{"formula": "SiTe2", "sg": "I4/mcm", "case": "at 4.5 GPa", "xc": "DFT (LDA)", "calculated energy gap [eV]": 0.00}
{"formula": "C₁₆H₈F₆O₆S₂", "sg": "P1̄, #2", "xc": "r2SCAN+D3(BJ)", "calculated energy gap [eV]": 2.02}
{"formula": "TiTcPtAl", "sg": "F4̄3m, #216", "xc": "hybrid DFT (HSE06)", "calculated energy gap [eV]": 0.72}
{"formula": "Sr₂ScAuO₆", "sg": "Fm3̄m, #225", "xc": "mTASK", "calculated energy gap [eV]": 2.35}